{"compound": "MgSn₂HgTe₄", "space_group": "P2/m, no. 10", "method": "BLYP", "density of states N(E) averaged over approximately EF ± 0.4 eV [states/eV per atom]": 0.266}